Simulation summary

Within LDA, SbAsN2O2 (P1) (remark: doubtful: it includes the strain energy of another functional's geometry) is found to have an energy of mixing from SbNO and AsNO in the Cc structure of -8.628 meV/atom.